We ran HSE06 on monoclinic MgZnCdO3 [Cm] (remark: doubtful: it includes the strain energy of another functional's geometry) and found that its ΔH_mix relative to MgZn2O3 (P3m1) and MgCd2O3 (P3m1) is 2.768 meV atom⁻¹.